Computed values

Calculations on La2NpPuN6 (P2_1/c) with r²SCAN shifted to the HSE06 gap yield a n(0) of 2.96, a high-frequency dielectric constant of 8.77, a real part of the complex refractive index at 589 nm of 3.37, a long-wavelength birefringence of 0.200, a birefringence Δn at 589 nm of 0.247 and an absorption threshold for vertical transitions at α = 1 μm⁻¹ of 2.15 eV. Calculations on Sr2CoWO6 (P-1) with r²SCAN+U yield an average Bader charge of Sr of 1.64 e, an average Bader charge of Co of 1.45 e, an average Bader charge of W of 3.16 e and an average Bader charge of O of -1.32 e. Calculations on CaEu2NbO6 (P21/c) with r2SCAN meta-GGA yield a modulus of the niobium nuclear quadrupole coupling e²Qq/h of 20.0 MHz and a highest zero-field quadrupole resonance frequency of the Nb nuclei of 3.15 MHz. Calculations on TaZn3 (Pm-3m) with r2SCAN meta-GGA yield a shear modulus of 83.4 GPa, a modulus of elasticity of 210 GPa, a ν of 0.26, a density of 10.7 g cm⁻³, a B of 146 GPa and a universal anisotropy of 0.35. With r2SCAN meta-GGA, we obtain for Ti2Rh2In3 (R-3m) a single-crystal elastic constant C11 of 195 GPa, a single-crystal elastic constant C12 of 102 GPa, a single-crystal elastic constant C13 of 74.9 GPa, a single-crystal elastic constant C33 of 200 GPa, a single-crystal elastic constant C44 of 31.8 GPa and a single-crystal elastic constant C14 of -10.1 GPa. Calculations on Cu2RhGe (Fmmm) with r2SCAN meta-GGA yield an enthalpy of formation of -0.17 eV per atom. With r2SCAN meta-GGA, we obtain for La3AuO6 (P2/m) an enthalpy of formation of -2.92 eV per atom. With r2SCAN meta-GGA, we obtain for Ti3Ir2Ga (P4/mmm) a volume per atom of 15.4 Å^3/atom. Calculations on SrCa5Au6 (Cmmm) with r2SCAN meta-GGA yield a volume per atom of 24.1 Å^3/atom. Calculations on C20H28CoN4O12 (P-1) with r²SCAN+rVV10 yield an electric field gradient Vzz at Co of -15.4 ×10²¹ V/m², an asymmetry parameter η of the Co EFG tensor of 0.60, a modulus of the cobalt nuclear quadrupole coupling e²Qq/h of 156 MHz and a highest zero-field quadrupole resonance frequency of the Co nuclei of 32.2 MHz. Calculations on CsNaSi2O5 (Pna2_1) with r²SCAN shifted to the HSE06 gap yield a n(0) of 1.57, a high-frequency dielectric constant of 2.45, a real part of the complex refractive index at 589 nm of 1.58, a long-wavelength birefringence of 0.004, a birefringence Δn at 589 nm of 0.004 and a constringence of 68. Calculations on CsBaPO4 (P2_1/m) with r2SCAN meta-GGA yield a modulus of the barium nuclear quadrupole coupling e²Qq/h of 27.1 MHz, a highest zero-field quadrupole resonance frequency of the Ba nuclei of 13.6 MHz, an electric field gradient Vzz at P of -0.89 ×10²¹ V/m² and an asymmetry parameter η of the P EFG tensor of 0.75.